DFT results

1. tetragonal AgLaOS (001)/cubic Ge (110) heterostructure, coincidence cell 3: r2SCAN+rVV10 with HSE06 band edges valence offset (film less substrate) -0.755 eV, conduction offset (film less substrate) 0.968 eV
2. cubic Cu₃TaSe₄ (110)/cubic ZnSe (110) heterostructure: r2SCAN+rVV10 with HSE06 band edges valence offset (film less substrate) 0.685 eV, conduction offset (film less substrate) 0.738 eV
3. antiperovskite K₃OI (110)/tetragonal CuAlS₂ (110) heterostructure: r2SCAN+rVV10 with HSE06 band edges valence offset (film less substrate) 2.03 eV, conduction offset (film less substrate) 1.25 eV
4. F-43m SiC(110) on Pn-3m Cu2O(110): r2SCAN+rVV10 with HSE06 band edges valence offset (film less substrate) -0.248 eV, conduction offset (film less substrate) 0.0233 eV
5. tetragonal AgYTe₂ (001)/cubic Ho₂O₃ (100) heterostructure: r2SCAN+rVV10 with HSE06 band edges (remark: 4f levels left out) valence offset (film less substrate) 3.80 eV, conduction offset (film less substrate) -0.299 eV
6. TiO₂ (101) [P4₂/mnm]/hexagonal WS₂ (0001) heterostructure: r2SCAN+rVV10 with HSE06 band edges valence offset (film less substrate) -1.73 eV, conduction offset (film less substrate) 0.139 eV
7. cubic YN (100)/ferroelectric orthorhombic HfO₂ (100) heterostructure: r2SCAN+rVV10 with HSE06 band edges valence offset (film less substrate) 2.44 eV, conduction offset (film less substrate) -2.54 eV
8. Fm-3m Cs2ZrCl6(110) on Pn-3m Cu2O(110): r2SCAN+rVV10 with HSE06 band edges valence offset (film less substrate) -3.33 eV, conduction offset (film less substrate) -0.356 eV
9. orthorhombic LiB₃O₅ (100)/rhombohedral Ba₃W₂O₉ (01-12) heterostructure: r2SCAN+rVV10 with HSE06 band edges valence offset (film less substrate) -0.0515 eV, conduction offset (film less substrate) 3.44 eV
10. Fm-3m KBr(110) on Pnma Ca3AsN(100): r2SCAN+rVV10 with HSE06 band edges valence offset (film less substrate) -5.01 eV, conduction offset (film less substrate) -1.12 eV
11. P63/mmc LiO(0001) on P3221 SiO2(10-10): r2SCAN+rVV10 with HSE06 band edges valence offset (film less substrate) 2.56 eV, conduction offset (film less substrate) -0.938 eV
12. rhombohedral SnSb₂Te₄ (0001)/orthorhombic KCuO₂ (010) heterostructure: r2SCAN+rVV10 with HSE06 band edges valence offset (film less substrate) 0.720 eV, conduction offset (film less substrate) -2.00 eV